Simulation summary

YCu$_2$ in Imma by phonons alone in PBEsol, at 300 K => electron mean free path at 300 K 5.9 nm